* Co1 Ga8 Sc2 (space group P4/mmm), (101) surface plane, treated as non-magnetic: r²SCAN work function 4.08 eV
* Ho1 O9 Ta3 (space group P21/m): r²SCANh (remark: 4f levels left out) calculated band gap 4.78 eV
* Bi2 Hf6 Ru1 (space group P-62m): r²SCAN volume 21.7 Å³ per atom
* C3 Hf2 Ti2 (space group R-3m): r²SCAN net magnetic moment 0.00 μB per atom